* monoclinic Bi$_2$Sr$_2$O$_5$ (space group P2$_1$/c): DFT-PBE ⟨d$_{NN}$⟩ (Sr site, 5-fold coordination) 2.581 angstrom